Simulation summary

Compound, System, Functional, Remark, log10 of the ZPE-corrected reverse rate constant in s⁻¹ at 125 °C, log10 of the ZPE-corrected reverse rate constant in s⁻¹ at 400 °C
Ge dangling bond bonded to two Si atoms and one Ge atom near the interface between SiO2 and fully relaxed Si0.5Ge0.5(001), "0.5 Å into the Si0.5Ge0.5 from interface 2, total charge 0, reaction: Ge-H + H2O → Ge-OH + H2", r2SCAN + transition-state theory with a kT/h prefactor, one path at one site in one model; the products have a lower arrangement; not checked against measurements, 0.1, 5.6
V_O near the a-La2O3/a-HfO2 interface, "0.5 Å into the amorphous HfO2 from interface 1, total charge 0, reaction: the O vacancy + H2 → 2 H on its cations", r2SCAN+rVV10 + transition-state theory with a kT/h prefactor, one path at one site in one model; may include a change elsewhere in the stack; a lower spin state wasn't relaxed; not checked against measurements, -29.7, -12.1
ordinary Ga–O bond near the interface between the Al2SiO5 film and the GaN(0001) surface, "0.1 Å into the amorphous Al2SiO5 from interface 1, the Ga face, (0001), of GaN against Al2SiO5, total charge 0, reaction: Ga-O + H2 → Ga-H + H-O", r2SCAN+rVV10 + transition-state theory with a kT/h prefactor, one path at one site in one model; the products have a lower arrangement; not checked against measurements, 10.6, 11.8
a regular Si-O bond near the interface of amorphous SiO2 on β-Ga2O3(-201), "1.7 Å into the amorphous SiO2 from interface 1, total charge 0, reaction: Si-O + H2 → Si-H + H-O", HSE06 + transition-state theory with a kT/h prefactor, "one path at one site in one model; the bonds that change differ from those named; an end point may not be fully relaxed; more than one step, with one saddle converged; not checked against measurements", -6.6, 1.6
Ge dangling bond bonded to two Si atoms and one Ge atom near the interface between SiO2 and fully relaxed Si0.25Ge0.75(001), "0.9 Å into the Si0.25Ge0.75 from interface 1, total charge 0, reaction: Ge• + HF → Ge-F + H", HSE06 + transition-state theory with a kT/h prefactor, "one path at one site in one model; the released atom ends up bonded, not free; an end point may not be fully relaxed; the products have a lower arrangement; not checked against measurements", 2.5, 7.0
a Si dangling bond (backed by two O and one Si) near the interface of SiO2 on Si0.75Ge0.25(110) strained to Si, "1.4 Å into the amorphous SiO2 from interface 1, total charge 0, reaction: Si• + H2S → Si-SH + H", r2SCAN+rVV10 + transition-state theory with a kT/h prefactor, "one path at one site in one model; the bonds that change differ from those named; the released atom ends up bonded, not free; may include a change elsewhere in the stack; not checked against measurements", -5.2, 2.4
an O vacancy near the interface of Al2O3 on As-terminated In0.5Ga0.5As(001), "1.8 Å into the amorphous Al2O3 from interface 1, the upper As-terminated (001) face of In0.5Ga0.5As against Al2O3, total charge 0, reaction: the O vacancy + H2 → 2 H on its cations", HSE06 + transition-state theory with a kT/h prefactor, one path at one site in one model; an end point may not be fully relaxed; not checked against measurements, -8.9, 0.2
unbroken Si-O bond near the SiO2-on-Si(001) interface, "0.7 Å into the amorphous SiO2 from interface 1, total charge 0, reaction: among the atoms of Si-O + HF, a step that breaks F-H and forms Si-F and O-H", HSE06 + transition-state theory with a kT/h prefactor, one path at one site in one model; a more direct path may be much lower; not checked against measurements, 9.7, 11.2
missing O atom near the SiO2-on-4H-SiC interface on the polar faces (model 3), "1.9 Å into the amorphous SiO2 from interface 1, the Si face, (0001), of 4H-SiC against SiO2, total charge 0, reaction: Si-Si + H2 → Si-H + H-Si", r2SCAN+rVV10 + transition-state theory with a kT/h prefactor, one path at one site in one model; not checked against measurements, -18.5, -5.4
Ge dangling bond with three Ge back-bonds in the near-interface region of Ge(001) covered by GeO2, "1.5 Å into the Ge from interface 2, total charge 0, reaction: Ge• + NH3 → Ge-NH2 + H", r2SCAN+rVV10 + transition-state theory with a kT/h prefactor, "one path at one site in one model; the bonds that change differ from those named; the released atom ends up bonded, not free; an end point may not be fully relaxed; may include a change elsewhere in the stack; not checked against measurements", 0.6, 5.9
Si_2O≡Si dangling bond near the Si(001)/HfO2 interface, "0.4 Å into the Si from interface 1, the upper (001) face of Si against HfO2, total charge 0, reaction: Si-H + NH3 → Si-NH2 + H2", RPBE + transition-state theory with a kT/h prefactor, one path at one site in one model; the products have a lower arrangement; not checked against measurements, -4.9, 2.6
normal As–As bond in the vicinity of the GaAs(001)/Al2O3 interface (GaAs with As termination), "1.5 Å into the GaAs from interface 2, the lower As-terminated (001) face of GaAs against Al2O3, total charge +1, reaction: among the atoms of As-H-As, a step that breaks As-H, As-As and O-Al and forms As-As, As-Al and O-H", HISS + transition-state theory with a kT/h prefactor, "one path at one site in one model; a more direct path may be much lower; an end point may not be fully relaxed; more than one step, with one saddle converged; the products have a lower arrangement; not checked against measurements", 7.2, 9.8